Simulation summary

LaRuSn (C2/m), neutral Ru interstitial, 36-atom cell; rev-vdW-DF2; density of states N(E) averaged over approximately EF ± 0.4 eV: 0.598 states/eV per atom